Simulation summary

crystal; functional; remark; reaction energy with each species adsorbed separately [eV]
loss of one H atom from adsorbed COOH to the Ru(0001) surface, leaving CO2* and H*; optB88-vdW//rev-vdW-DF2; not checked against measurements; -0.09
loss of one F atom from adsorbed CFO to the Mo(110) surface, leaving CO* and F*; r2SCAN+rVV10//rev-vdW-DF2; not checked against measurements; -1.40